{"formula": "Sr₅Si₃ on a Si(110) substrate", "xc": "r2SCAN", "interface energy [J/m²]": 0.58}
{"formula": "YCu₂ on an α-Ga₂O₃(0001) substrate", "xc": "r2SCAN", "interface energy [J/m²]": -3.97}
{"formula": "Ni₃B on a 4H-SiC(0001) substrate", "xc": "r2SCAN", "interface energy [J/m²]": 1.38}
{"formula": "CaSi on a BP(001) substrate", "xc": "r2SCAN", "interface energy [J/m²]": 0.13}
{"formula": "Pt₃In on a Ga₂AsP(110) substrate", "xc": "r2SCAN", "interface energy [J/m²]": 0.02}
{"formula": "VGe₂ on a ZnSe(001) substrate", "xc": "r2SCAN", "interface energy [J/m²]": 1.06}
{"formula": "ZrBi on a GaN(000-1) substrate", "xc": "r2SCAN", "interface energy [J/m²]": 0.78}
{"formula": "Sc₅Si₃ on a Si(001) substrate, with interfacial C", "xc": "r2SCAN", "interface energy [J/m²]": 0.69}
{"formula": "Sc on AlAs(001)", "xc": "r2SCAN", "interface energy [J/m²]": -1.82}
{"formula": "ErSb on an InGaAs₂(001) substrate", "xc": "r2SCAN", "interface energy [J/m²]": -0.90}
{"formula": "ScCu2Ga on Cd2SeTe(001)", "xc": "r2SCAN", "interface energy [J/m²]": -0.24}
{"formula": "Ti5Si3 on Si(001), with segregated Hf", "xc": "r2SCAN", "interface energy [J/m²]": 0.61}